bixbyite In2O3 (Ia-3), Zn on In's site, charge 0, spin 1/2, on the In site with 6 O at a mean 2.19 Å, about C2 symmetry, nucleus: O with 4 In at 2.18 to 2.26 Å, 2.92 Å from the atom with the most spin, mean of 2 alike by DD-PBE0 on HSE06 geometries (remark: a lower, rearranged state exists) → isotropic hyperfine parameter a for ¹⁷O -0.85 MHz, ¹⁷O dipolar hyperfine coupling T (A∥ = a<sub>iso</sub> + 2T) -4.71 MHz, ¹⁷O quadrupole coupling constant 2.13 MHz, Voronoi spin population of the atom 0.025 electrons